DFT (PBE) gives trigonal TaW2Mo2C5 [#156] (P3m1 ordering, 17% unlike pairs) (remark: doubtful: it includes the strain energy of another functional's geometry) a total energy minus that of the P3m1 configuration in which 7% of pairs are unlike of 0.072 meV atom⁻¹. DFT (PBE) gives trigonal W2SeTe3 [#164] (remark: doubtful: it includes the strain energy of another functional's geometry) a total energy minus that of the P3m1 configuration in which 7% of pairs are unlike of 1.012 meV atom⁻¹.